formula & space group & case & method & electron work function [eV] \\
\hline
(001) Zr₂Ti₂N₃ surface & C2/m & film 10.2 angstroms in thickness & r²SCAN & 3.56 \\
Zr2MnRh & - & (110) film, about 11 Å thick, with Ti for the outermost Mn & GGA-PBEsol & 4.01 \\